Formula & Symmetry & Functional & Average volume per atom [Å³ per atom] \\
\hline
Cu$_{11}$O$_3$ & C2/c, monoclinic & r²SCAN & 12 \\
W$_3$IrYSe$_{12}$ & R3, rhombohedral & HSE06+D3 & 29 \\